DFT results

## Cu (111), bare, inhibitor layer of N,N-dimethylaniline (bound by PhNMe2 → C8H10N* + ½ H2), 1.48 nm² supercell
r2SCAN+rVV10 results
remark: this method missed its lab check on layers' densities and losses; the full layer is unfavourable at 200 °C and 100 Pa; this layer may not form
ΔE_rxn per added molecule, 1.3 → 2 nm⁻²: -0.10 eV
ΔE_rxn per added molecule, 2 → 2.7 nm⁻²: 0.32 eV

## adsorbate-free α-Al2O3(0001), ordered monolayer of the carboxylic acid C19H38O2 (R-COOH → RCOO* + H*, R = octadecyl, H* on a surface anion)
optB88-vdW on rev-vdW-DF2 geometries results
remark: not checked against measurements; a small difference, which magnifies errors
ΔE_rxn per additional molecule for a coverage change from 3.41 to 5.11 nm⁻² (exothermic if negative): -3.8 eV